{"compound": "bilayer of GaSe-type In2SSe (S-In-In-Se from the bottom) midway between AbbA BccB and AbbA CaaC stacking", "system": "sites lettered from the bottom, anions in capitals", "method": "optB86b-vdW", "remark": "not checked against measurements; sensitive to the choice of valence shells", "relative energy with respect to AbbA BccB stacking [meV per unit cell]": 21.04, "spacing of the atomic planes bounding the van der Waals gap [Å]": 3.113}
{"compound": "parallel bilayer of GaSe-type AlSe on GaSe in AbbA AbbA stacking", "system": "sites lettered from the bottom, anions in capitals, strained to a common lattice", "method": "DFT (LDA)", "remark": "not checked against measurements", "relative energy with respect to AbbA BccB stacking [meV per unit cell]": 53.15, "spacing of the atomic planes bounding the van der Waals gap [Å]": 3.834, "change in electrostatic potential from the bottom vacuum to the top vacuum [mV]": 15.8}
{"compound": "parallel bilayer of GaSe with its upper layer shifted 5/12 of the cell's long diagonal from AbbA AbbA stacking", "system": "at -4% biaxial strain, sites lettered from the bottom, anions in capitals, AbbA BccB is at 1/3", "method": "r2SCAN+rVV10", "remark": "not checked against measurements", "relative energy with respect to AbbA BccB stacking [meV per unit cell]": 6.16, "spacing of the atomic planes bounding the van der Waals gap [Å]": 3.429, "change in electrostatic potential from the bottom vacuum to the top vacuum [mV]": -9.5}
{"compound": "bilayer of GaSe-type In2SeTe (Te-In-In-Se from the bottom) on GaSe-type In2SeTe (Se-In-In-Te from the bottom) midway between AbbA BccB and AbbA CaaC stacking", "system": "sites lettered from the bottom, anions in capitals", "method": "HSE06-D3(BJ) on r2SCAN+rVV10 geometries", "remark": "not checked against measurements; sensitive to the layer spacing, which this method didn't relax", "relative energy with respect to AbbA BccB stacking [meV per unit cell]": 34.76}